gaseous Sb(iPr)Cl2 (name: dichloro(isopropyl)antimony) was studied in G0W0@ωB97X-D3(BJ)//ωB97X-D3(BJ) (remark: not checked against measurements), where its IE of occupied level 8, numbered from the top with degenerate levels merged equals 14.1 eV, its IE of occupied level 9, numbered from the top with degenerate levels merged equals 14.6 eV, its IE of occupied level 10, numbered from the top with degenerate levels merged equals 15.3 eV, its IE of occupied level 11, numbered from the top with degenerate levels merged equals 15.9 eV, its IE of occupied level 12, numbered from the top with degenerate levels merged equals 17.6 eV and its IE of occupied level 13, numbered from the top with degenerate levels merged equals 19.9 eV. Within G0W0@ωB97X-D3(BJ)//ωB97X-D3(BJ), gaseous InBr3(thf) (name: tribromo(tetrahydrofuran)indium) (remark: not checked against measurements) is found to have an IE of occupied level 8, numbered from the top with degenerate levels merged of 13.4 eV, an IE of occupied level 9, numbered from the top with degenerate levels merged of 13.7 eV, an IE of occupied level 10, numbered from the top with degenerate levels merged of 14.6 eV, an IE of occupied level 11, numbered from the top with degenerate levels merged of 15.4 eV, an IE of occupied level 12, numbered from the top with degenerate levels merged of 16.1 eV and an IE of occupied level 13, numbered from the top with degenerate levels merged of 16.2 eV.